DFT results

According to DFT (PBEsol), monoclinic Ga2CoY2 (C2/m) has a density of states within about 0.4 eV of the Fermi energy of 0.849 states/eV per atom.
At the r2SCAN meta-GGA level, Hf7PdN8 (Cm) (close pair) shows a density of states within about 0.4 eV of the Fermi energy of 0.221 states/eV per atom.
According to r2SCAN meta-GGA, tetragonal AlGa2CuSr (100) (I-4m2) (10.5 Å film) has a work function φ of 3.75 eV.
According to HSE06 hybrid DFT, a film with its surfaces parallel to the (100) planes of TlHF2 (about 9 Å thick (on the ordered crystal's own axes), with Cl for the outermost F) has an ionization potential (IP) of 7.93 eV.
According to rev-vdW-DF2, triclinic AlCdCl4 (P-1) (remark: doubtful) has a harmonic average of the effective mass of holes over crystal directions of 2.457 m₀.
According to PBEsol+SOC, MnPdP (P4/nmm) has a magnetic moment of 0.63 Bohr magnetons per atom.
At the DFT (PBEsol) level, orthorhombic Co2Sc7S2 (Imm2) shows a volume per atom of 17.8 Å³ per atom.
According to optB88-vdW, Hf2O (Pnnm) has a density of states within about 0.4 eV of the Fermi energy of 0.383 states/eV per atom.
At the HSE06 hybrid DFT level, Mg_Ti (site 2 of 2) in orthorhombic Ti3Ta5C8 (C222) (1 in 6) shows a density of states within about 0.4 eV of the Fermi energy of 0.215 states/eV per atom.
According to DFT (PBEsol), neutral H_i in orthorhombic Sn2Pb3S5 (Immm) (30-atom cell, from the pure elements) has a formation energy E_f of 1.25 eV.
According to r2SCAN+D3(BJ), rhombohedral BiPt2Se3 (R-3m) has a density of states within about 0.4 eV of the Fermi energy of 0.427 states/eV per atom.
At the HSE06 hybrid DFT level, Sb_Bi in orthorhombic Cs4Au2AsBi (Amm2) (1 in 4) shows a calculated widest band gap in the vicinity of the Fermi level of 1.498 eV and a calculated energy separation between the highest filled and lowest empty states of 1.498 eV.